Task: estimate the r2SCAN+rVV10 result for a 5-layer stack of MoS2 in AbA CaC AcA CaC AbA stacking (sites lettered from the bottom, anions in capitals) (remark: not checked against measurements).
Answer: interlayer binding energy per van der Waals gap 22.24 meV/Å^2, potential step (top vacuum minus bottom vacuum) 0.0 mV and vertical 2D polarization (up is positive) 0.000 pC/m

Task: estimate the r2SCAN+rVV10 result for a 5-layer stack of WS2 in AbA BcB CbC BcB CbC stacking (stacking listed bottom to top, anions in uppercase) (remark: not checked against measurements).
Answer: interlayer binding energy per van der Waals gap 22.63 meV/Å^2, potential step (top vacuum minus bottom vacuum) -54.4 mV and vertical 2D polarization (up is positive) -0.482 pC/m

Task: estimate the r2SCAN+rVV10 result for a 5-layer WSe2 film in the AbA/BcB/CaC/AbA/BcB configuration (stacking listed bottom to top, anions in uppercase) (remark: not checked against measurements).
Answer: interlayer binding energy per van der Waals gap 21.88 meV/Å^2